First-principles data

We ran ωB97X-D3(BJ) on the reactant complex of the gas-phase protolysis CoCl2 + (CH3)3CNH2 → Co((CH3)3CNH)Cl + HCl (quartet) and found that its entropy difference ΔS vs. free reactants (298 K, 1 bar) is -142.3 J/(mol K), its sum of Hirshfeld atomic charges Σq over the fragment from reactant 1 is -0.32 e and its spin density summed over the first reactant's atoms is 2.92.
When the reactant adduct in the vapor-phase protolysis step Ti(OH)2Br2 + H2O → Ti(OH)3Br + HBr (singlet state) is calculated with ωB97X-D3(BJ), the entropy difference ΔS vs. free reactants (298 K, 1 bar) is -144.4 J/(mol K) and the sum of Hirshfeld atomic charges Σq over the fragment from reactant 1 is -0.15 e.
We ran ωB97X-D3(BJ) on the product complex of the gas-phase ligand exchange InCl3 + SiF4 → InCl2F + SiClF3 (singlet) and found that its entropy difference ΔS vs. free reactants (298 K, 1 bar) is -126.5 J/(mol K), its length of the additional In-F bond between the two reactants is 2.41 Å, its MBO(In–F) for the additional bond between reactants 1 and 2 is 0.12 and its sum of Hirshfeld atomic charges Σq over the fragment from reactant 1 is 0.20 e.
We ran ωB97X-D3(BJ) on an intermediate of the gas-phase ligand exchange Rh(C2H4)2(acac) + AlCl3 → Rh(C2H4)2Cl + Al(acac)Cl2 (singlet, with both the old and the new bonds; acac: acetylacetonate) and found that its entropy difference ΔS vs. free reactants (298 K, 1 bar) is -174.1 J/(mol K) and its sum of Hirshfeld atomic charges Σq over the fragment from reactant 1 is 0.35 e.
When the reactant complex of the gas-phase oxidative addition MoHCp(CO)2 + H2O → MoH2Cp(OH)(CO)2 (singlet state) is calculated with ωB97X-D3(BJ), the entropy difference ΔS vs. free reactants (298 K, 1 bar) is -139.3 J/(mol K) and the sum of Hirshfeld atomic charges Σq over the fragment from reactant 1 is -0.19 e.
When the product complex of the gas-phase ligand exchange Ru(acac)2(CO)2 + BH3 → RuH(acac)(CO)2 + BH2OC(CH3)(CHC(CH3)(O)) (singlet; acac: acetylacetonate) is calculated with ωB97X-D3(BJ) (ωB97X-V for some structures), the entropy difference ΔS vs. free reactants (298 K, 1 bar) is -151.6 J/(mol K).
We ran ωB97X-D3(BJ) on the product complex of the gas-phase reaction Ru(C2H5)Cp(CO)2 + SiH(OSiH3)3 → RuH(C2H5)(CO)2 + Si(OSiH3)3(cyclo[CHCHCHCHCH]) (singlet; second reactant: a molecular model of a hydride; surface modeled: silica) and found that its entropy difference ΔS vs. free reactants (298 K, 1 bar) is -214.9 J/(mol K), its length of the additional Ru-O bond between the two reactants is 2.22 Å, its MBO(Ru–O) for the additional bond between reactants 1 and 2 is 0.15 and its sum of Hirshfeld atomic charges Σq over the fragment from reactant 1 is -0.04 e.
When the reactant complex of the gas-phase ligand exchange WH2(O)F2 + AlH3 → WH3(O)F + AlH2F (singlet) is calculated with ωB97X-D3(BJ), the entropy difference ΔS vs. free reactants (298 K, 1 bar) is -154.8 J/(mol K), the length of the additional W-Al bond between the two reactants is 2.78 Å, the MBO(W–Al) for the additional bond between reactants 1 and 2 is 0.27, the length of the additional O-Al bond between the two reactants is 1.85 Å, the MBO(O–Al) for the additional bond between reactants 1 and 2 is 0.68 and the sum of Hirshfeld atomic charges Σq over the fragment from reactant 1 is -0.07 e.